- bare Cu(100), ordered monolayer of the phosphonic acid C11H25O3P (R-PO(OH)2 → RPO3H* + ½ H2, R = undecyl), 4.51 molecules per nm², 2 per cell: r2SCAN+rVV10 on rev-vdW-DF2 geometries (remark: not checked against measurements) reaction energy per molecule (from the uncoated surface and the gas, negative if favourable) -2.93 eV, work function of the uncoated surface 4.65 eV